Computed values

We ran r²SCAN+D3(BJ)-ATM on the (10-11) rhombohedral Rh2ZnSn4 surface in R-3m (3.7 Å film) and found that its surface formation energy is 1.0 J/m^2. We ran DFT (PBEsol) on the (10-10) surface of TaWCo4 in P-3m1 (8.1 Å film) and found that its surface formation energy is 3.2 J/m^2. When the (111) surface of Y6Al2C in Fm-3m (22.1 Å film) is calculated with HSE06 hybrid DFT (remark: doubtful: it includes the strain energy of another functional's geometry), the surface formation energy is 1.0 J/m^2. When the (110) orthorhombic MnCo2Ga8 surface in Cmmm (6.4 Å film) is calculated with PET-OMat-S (machine-learned potential), the surface formation energy is 1.0 J/m^2. We ran r2SCAN meta-GGA on the (11-20) rhombohedral Ti2Cr2C3N surface in R-3m (5.9 Å film) and found that its surface formation energy is 2.7 J/m^2. When the (100) surface of BaIr2GaSn in P4/nmm (6.6 Å film) is calculated with r2SCAN meta-GGA, the surface formation energy is 1.0 J/m^2. We ran DFT (PBEsol) on the (001) thenardite-type Cd2SiO4 surface (11.8 Å film) and found that its surface formation energy is 0.9 J/m^2. We ran PET-MAD-S 1.6 (machine-learned potential) on the (100) tetragonal Ra2ZrO4 surface in I4/mmm (10.5 Å film) and found that its surface formation energy is 0.9 J/m^2. We ran HISS on the (100) tetragonal Ni2HfGe2 surface in I4/mmm (5.7 Å film) (remark: doubtful: it includes the strain energy of another functional's geometry) and found that its surface formation energy is 2.1 J/m^2. We ran PBEsol+SOC on the (0001) hexagonal Ru3Co surface in P63/mmc (4.2 Å film) and found that its surface formation energy is 2.8 J/m^2. We ran HSE06 hybrid DFT on the (001) tetragonal ZrNi4P2 surface in P42/mnm (8.9 Å film) (remark: doubtful: it includes the strain energy of another functional's geometry) and found that its surface formation energy is 2.1 J/m^2. We ran WC on the (110) surface of BaHg2 in Imma (8.6 Å film) and found that its surface formation energy is 1.1 J/m^2.